spinel Cr2ZnO4, (1 0 0) surface plane by RPBE → DFT-RPBE adsorption energy Ead of molecularly adsorbed CO2 -0.09 eV
SnPd6La (space group P4/mmm), (2 0 1) surface plane by RPBE → DFT-RPBE adsorption energy Ead of molecularly adsorbed CO2 -0.73 eV